Simulation summary

| formula | space group | theory | remark | net magnetization [μ_B/atom] |
|---|---|---|---|---|
| Ir5Ni7 | #156 | HSE | doubtful | 0.80 |